Crystal  Space group  System  Functional  Result
GaInCu2Se4  I-4  Pb_{Cu} (site 1 of 2), on 1 of 8 sublattice sites  DFT (PBEsol)  calculated gap between filled and empty levels 0.000 eV
ZrHf3O8  I-42m  neutral V_{O} (next to 1 Hf and 1 Zr), vs. pure elements, 24 atoms/cell  DFT (PBE)  formation energy 5.88 eV